First-principles data

DFT-r2SCAN gives a-Al2O3/a-SiO2 interface with a nearby oxygen vacancy (a-SiO2 side, 4.7 Å from interface 1, site with 2 Si nearest neighbors) (remark: one site in one model; a metastable level in HSE06; the carrier is trapped on other atoms nearby; its rebonding leaves an atom further out short of a bond; the same calculation in HSE06 missed its lab check) a +2/+1 CTL referenced to the VBM of amorphous Al2O3 of 2.31 eV and a +1/0 CTL referenced to the VBM of amorphous Al2O3 of 0.55 eV.